tetragonal AgHfSbSe₄(111) surface [P4₁22] | r2SCAN | surface energy 0.4 J m-2
trigonal NiCoTe₂(011̄2) surface [P3̄m1] | r2SCAN | work function Φ 4.8 eV
monoclinic CaGa₂Se₄ [C2/m] | r2SCAN+rVV10 | formation energy -1.1 eV per atom
monoclinic Sc₂WC₂ [C2/c] | r2SCAN | total magnetic moment per atom 0.0 μ_B/atom
orthorhombic TiNiH₃ [Cmcm] | r2SCAN | cell volume per atom 7 Å^3/atom
monoclinic PbTi₄Ge₆MoF₃₂ [Pm] | r2SCAN+U+rVV10 | mass per unit volume 3.92 g/cm3 | formation energy ΔEcp relative to the most competing phases 69 meV atom⁻¹
Ta9S [P4/nmm] | r2SCAN+D4 | cell volume per atom 18 Å^3/atom
LuGaO3 [R-3] | HSE06 | computed VBM–CBM gap 5.6 eV
triclinic CsTa₂WTeSe₃S₂ [P1] | r2SCAN | total magnetic moment per atom 0.0 μ_B/atom
Bi2Sb2SiO8 [Pcca] | r2SCAN | formation energy -1.7 eV per atom
cubic La₄Ge₄O₅N₆ [P2₁3] | PBEsol | mass per unit volume 5.81 g/cm3 | formation energy ΔEcp relative to the most competing phases 94 meV atom⁻¹
TaGaSi [Cmcm] | HSE06 | computed VBM–CBM gap 0.0 eV
orthorhombic Ti₄CuAu₃ [Pmmn] | r2SCAN | formation energy -0.4 eV per atom
monoclinic HgNb₇S₁₆ [P2/c] | r2SCAN+rVV10 (remark: the magnetic order is undecided) | maximum local magnetic moment 0.40 μ_B | magnetisation μ0M 0.00 T | absolute spin polarisation at the Fermi level 0.00 % | energy change from FM to the most stable non-FM ordering -2 meV per magnetic atom
orthorhombic InAsO₄ [Pbcn] | r2SCAN+rVV10 | energy separation to the next conduction band at the CBM 2.18 eV | smallest energy separation to the next band among states near the valence band maximum 0.00 eV | effective hole mass mh* along the direction of smallest mass 3.36 mₑ | hole effective mass in the heaviest direction 8.23 mₑ | absolute VBM offset between spin channels 0.00 eV | splitting between the top two valence bands at the VBM 0.22 eV
orthorhombic NiSeO₄(112) surface [Cmcm] | HSE06, as a correction to r2SCAN+U+rVV10 | E_vac − E_VBM (HSE06) 9.20 eV | hybrid-functional (HSE06) electron affinity at the most stable facet 4.73 eV
tetragonal Pd₂AuHg(211) surface [P4/mmm] | r2SCAN | work function Φ 4.9 eV
orthorhombic Cd₄Se₃S [Pmn2₁], neutral missing selenium atom, Se-rich limit | r2SCAN+rVV10 | defect formation energy 2.9 eV
FeSi-type RhSn(100) surface, sites: 2 | RPA, on RPBE's structures | CO adsorption energy E_ads calculated within the random-phase approximation (RPA) -1.20 eV
orthorhombic SmPd₂Pb [Pmma] | PBEsol | mass per unit volume 11.00 g/cm3 | DOS at the Fermi level 0.43 per eV per atom
rhombohedral RbHfZr₂TaN₅ [R3m] | r2SCAN | total magnetic moment per atom 0.0 μ_B/atom
monoclinic BiCuF₈ [C2/m] | HSE06+D3 | computed VBM–CBM gap 2.8 eV
tetragonal Sc₂GaTe [I4₁/amd] | r2SCAN | cell volume per atom 23 Å^3/atom
BaGa2Te4 [Cccm] | r2SCAN+rVV10 | G-modulus 15 GPa | Young modulus 38 GPa